Calculated properties

Task: estimate the harmonic transition-state theory on rev-vdW-DF2 result for *WF2 → *WF + *F on t-WSi2(112) (tetragonal phase, Si-terminated) (remark: this method missed its lab check on barriers).
Answer: lg(k_fwd/s⁻¹) at 200 °C 11.9, lg(k_fwd/s⁻¹) at 300 °C 12.0, lg(k_fwd/s⁻¹) at 400 °C 12.0 and log10 of the site-normalized backward rate constant in s⁻¹ at unit coverages, 300 °C 0.8

Task: estimate the harmonic transition-state theory on RPBE//rev-vdW-DF2 result for IrO(chd)* dissociation to IrO* + chd* on the (211) surface of iridium (chd: 1,3-cyclohexadiene) (remark: DFT didn't follow the whole path).
Answer: lg(k_fwd/s⁻¹) at 200 °C 11.9, lg(k_fwd/s⁻¹) at 300 °C 12.1, lg(k_fwd/s⁻¹) at 400 °C 12.2 and log10 of the site-normalized backward rate constant in s⁻¹ at unit coverages, 300 °C -1.4

Task: estimate the harmonic transition-state theory on optB88-vdW//rev-vdW-DF2 result for the CH3N(C)CH2 + O → CH3N(C)CH + OH reaction with all species adsorbed on Ru(0001) (remark: the same calculation in rev-vdW-DF2 missed its lab check on barriers).
Answer: log10(kf/s⁻¹) at 200 °C, per site at unit coverages -2.9, log10(kf/s⁻¹) at 300 °C, per site at unit coverages 0.0, log10(kf/s⁻¹) at 400 °C, per site at unit coverages 2.0 and log10 of the site-normalized backward rate constant in s⁻¹ at unit coverages, 300 °C 5.7

Task: estimate the harmonic transition-state theory on optB88-vdW//rev-vdW-DF2 result for transfer of the cyclo-C(CH2)CHCHCHCH ligand from the Rh adatom of Rh(cyclo-C(CH2)CHCHCHCH)* to the Rh(111) surface (remark: the same calculation in rev-vdW-DF2 missed its lab check on barriers; the saddle has no imaginary mode on a rigid slab).
Answer: lg(k_fwd/s⁻¹) at 200 °C 8.9, lg(k_fwd/s⁻¹) at 300 °C 9.6, lg(k_fwd/s⁻¹) at 400 °C 10.1 and log10 of the site-normalized backward rate constant in s⁻¹ at unit coverages, 300 °C 9.2